single Cu adatom at an A-type step on Cu(111); RPBE; energy at the lower step edge relative to the terrace: -0.481 eV